DFT results

Crystal, Space group, System, Method, Remark, IP [eV]
(001)-oriented monoclinic FeCa2N2 surface, C2/m, 5.6 Å film, DFT (r2SCAN), not the ground state; doubtful, 2.1